First-principles data

Q: What does r2SCAN give for intermetallic FePd₈ (I4/mmm, #139) (spins antiparallel between neighbouring (101) planes)?
A: The volume per atom is 14.7 Å3/atom.

Task: estimate the PBEsol result for famatinite-type In₃GaAs₄ (uniaxial [001] strain of -3%).
Answer: volume per atom 26.5 Å3/atom

Q: What does PBEsol give for Sn₄SiCGe₄ (P1, #1) (pressurized to 4 GPa)?
A: The volume per atom is 22.5 Å3/atom.

Q: What does PBEsol give for intermetallic W₃Co₂Al₃ (P-62m, #189)?
A: The volume per atom is 14.1 Å3/atom.

Task: estimate the PET-MAD-S 1.6 (machine-learned potential) result for TaNbAsP (Cm, #8).
Answer: volume per atom 16.7 Å3/atom

Task: estimate the r2SCAN result for intermetallic CaPdZnGa₂ (I-4m2, #119) (pressurized to 2.5 GPa).
Answer: volume per atom 18.3 Å3/atom

Q: What does PBEsol give for Cd2SeTe (P-4m2)?
A: The volume per atom is 31.2 Å3/atom.

Q: What does rev-vdW-DF2 give for CdSnSi₂O₆ (R-3, #148)?
A: The volume per atom is 12.4 Å3/atom.